Calculated properties

Formula  Space group  System  Functional  Remark  Result  measured
Ta3Co3C  Fd-3m  -  PBE  -  E_form -0.35 eV per atom  -
skippenite (Bi2Se2Te)  R-3m  +1.6% uniaxial strain along [11-20]  PET-MAD-S 1.6+D3(BJ) (machine-learned potential)  -  strain energy per atom 1.214 meV atom⁻¹; uniaxial stress σ (positive in tension) 0.766 GPa  -
Li2AuCl3  P-3m1  -  SevenNet-l3i5 (machine-learned potential)  -  frequency of the lowest Γ-point optical mode (negative values denote imaginary frequencies) -80.02 cm-1  -
AlMoPt2  Pmm2  -  r2SCAN  -  E_form -0.54 eV per atom  -
MnFePdNi  Pmmm  -  SevenNet-l3i5 (machine-learned potential)  -  B_0 118 GPa  -
In2Ga2SSe3  P3m1  -1% uniaxial strain along [11-20]  r2SCAN+D4  doubtful: it includes the strain energy of another functional's geometry  strain energy per atom 0.482 meV atom⁻¹  -
ordered Ga0.75Al0.25P  Cm  +2% biaxial strain in the (010) plane  r2SCAN  -  atomic volume 20.9 Å^3/atom  -
MnFe2Ni9  P-3m1  +0.75% uniaxial strain along [1-100]  PBEsol  -  mean ε_trans -0.203 %  -
CdI2-type tin(IV) selenide  -  at 2 GPa  LDA  without LO-TO splitting  highest optical phonon frequency at Γ 245 cm-1  -
AuTe2I  Pmma  +3% biaxial strain in the (010) plane, other dimensions held  SCAN  doubtful  density of states within about 0.2 eV of the Fermi energy 0.130 states/eV per atom  -
Cd2AsCl  P3m1  -  MACE-MPA-0 (machine-learned potential)  without LO-TO splitting  highest optical phonon frequency at Γ 206 cm-1  -
FeCuSi2  Pmn21  -  PET-OMat-S (machine-learned potential)  doubtful: it relaxed to a cell whose proportions differ from the given one's by over 8%  E_form -0.16 eV per atom  -
HfSiC2  P63mc  -  PBEsol  -  directionally averaged hole effective mass (harmonic mean) 0.359 mₑ  -
Cs2FCl  R-3m  +2.4% biaxial strain in the (0001) plane, other dimensions held  PBEsol  -  frequency of the lowest Γ-point optical mode (negative values denote imaginary frequencies) 41.37 cm-1  -
platinum(IV) sulfide (PtS2)  -  2D sheet  PBEsol  -  conduction band minimum below the vacuum level 4.60 eV  -
tin(IV) nitride (Sn3N4)  I-43d  -  PET-OMAD-S+D3(BJ) (machine-learned potential)  -  frequency of the lowest Γ-point optical mode (negative values denote imaginary frequencies) 68.73 cm-1  -
Lu2InGaO6  R3  -  HSEsol  -  theoretical minimum direct band gap 4.401 eV  -
magnesium aluminum oxide (MgAl2O4)  Cmcm  -  PBE+D3(BJ)  doubtful: it includes the strain energy of another functional's geometry  E_form -2.93 eV per atom  MgAl2O4 (spinel, Fd-3m): formation enthalpy = -2299.1 kJ/mol, or -3.4041 eV/atom (298.15 K, about 15% inversion)
Hf5CN4  R-3m  -  PET-OMAD-S (machine-learned potential)  -  elastic tensor component C44 198.3 GPa; ν (Hill average) 0.239; longitudinal wave velocity of the polycrystalline aggregate 5.869 km/s; v_t (polycrystal) 3.438 km/s; θ_D from elastic constants 502.1 K  -
ordered Ge0.5Si0.5O2  P21  +2% uniaxial strain along [100]  PET-OMat-S (machine-learned potential)  -  strain energy per atom 1.024 meV atom⁻¹; uniaxial stress σ (positive in tension) 1.073 GPa  -
hexagonal close-packed aluminium  -  -  SevenNet-l3i5 (machine-learned potential)  without LO-TO splitting  highest optical phonon frequency at Γ 257 cm-1  -
SnGeSi2O8  P2/m  -0.75% biaxial strain in the (001) plane  SevenNet-l3i5 (machine-learned potential)  -  strain energy per atom 1.280 meV atom⁻¹; mean biaxial stress (tension positive) -2.895 GPa  -
CaSrTi2O6  P4mm  -1.5% biaxial strain in the (001) plane  PBE  doubtful  average electron effective mass 0.70 mₑ  -
B20 manganese silicide  P213  -  LDA  doubtful: it includes the strain energy of another functional's geometry  E_form -0.47 eV per atom  formation enthalpy = -58.8 kJ/mol (298 K)